First-principles data

orthorhombic ZrSnTe4 [No. 36] / r2SCAN+rVV10 / calculated density: 6.23 g/cm³ / energy relative to the most stable decomposition products: 5 meV/atom / cohesive energy of the solid: 3.89 eV atom⁻¹
alpha-GeTe [R3m] / vdW-DF3-opt2 / calculated density: 6.07 g/cm³ / energy relative to the most stable decomposition products: -52 meV/atom [measured: density 6.19 g/cm³ (298 K)]